crystal	system	functional	remark	maximum of the total ionization cross section σ_ion(E) for electron collisions [Å²]	electron energy at which the ionization cross section peaks [eV]
gaseous SeH(SiH3)	name: hydrido(silyl)selenium	binary-encounter-Bethe (BEB) theory on Hartree-Fock orbitals with an ωB97M-V threshold	not checked against measurements	9.02	58
gaseous ZnF(acac)	name: (acetylacetonato)fluorozinc	binary-encounter-Bethe (BEB) theory on Hartree-Fock orbitals with an ωB97M-V threshold	not checked against measurements	16.0	94
gaseous In(Me-amd)	name: (N,N'-dimethylacetamidinato)indium	binary-encounter-Bethe (BEB) theory on Hartree-Fock orbitals with an ωB97M-V threshold	not checked against measurements	18.5	75
gaseous SiEtCl	name: chloro(ethyl)silicon	binary-encounter-Bethe (BEB) theory on Hartree-Fock orbitals with an ωB97M-V threshold	not checked against measurements	12.1	67